Si2CN4 (space group Aea2), Ir substituting for Si, on 1 of 8 sublattice sites
functional: WC
net spin magnetization integrated over the cell: 1 μB
maximum site-projected spin moment: 0.460 μB

Ru2PtGa4 (space group I4/mmm), neutral Ru antisite on the Ga site, vs. pure elements, 28 atoms/cell
functional: GGA-PBEsol
formation enthalpy: 2.02 eV

Ga3AlN2P2 (space group P1)
functional: HSE
calculated gap between the highest occupied and lowest unoccupied levels: 0.059 eV

Sr4Pd5Zn3 (space group P-6m2)
functional: r2SCAN+rVV10
DOS within ~0.4 eV of E_F: 0.357 states/eV per atom

V2AgO6(100) (space group P-1), 10.4 Å thick layer
functional: r²SCAN
maximum site-projected spin moment: 0.459 μB

Ba8AuIn2 (space group C2/m)
functional: HSE
remark: doubtful: it includes the strain energy of another functional's geometry
formation energy from the elements: -0.32 eV atom⁻¹

Cu2GeSe2Te(100) (space group Imm2), 8.1 Å thick layer
functional: GGA-PBEsol
DOS within ~0.2 eV of E_F: 0.177 states/eV per atom

TaV2Mn3 (space group P4/mmm), neutral Ta-on-V antisite, 24-atom cell, from the pure elements
functional: GGA-PBEsol
formation enthalpy: 0.29 eV

HfTiO4 (space group Pnc2), Sc substituting for Ti, on 1 of 4 sublattice sites
functional: LAK
remark: doubtful: it includes the strain energy of another functional's geometry
substitution energy E_sub: 1.71 eV

Rb2HOBr(100) (space group P2_1/m), 13.1 Å thick layer
functional: GGA-PBEsol
calculated direct band gap: 3.219 eV

Ti3MnPd4 (space group P4/mmm), neutral missing Ti atom (14-fold site), supercell size: 32 atoms
functional: GGA-PBEsol
DOS within ~0.4 eV of E_F: 0.782 states/eV per atom
spin polarization P close to the Fermi level: -17.04 %
net spin magnetization integrated over the cell: 1.963 μB
maximum site-projected spin moment: 0.850 μB

half-Heusler TmPtSb
functional: GGA-PBEsol
magnetic moment per atom: 0.54 μB per atom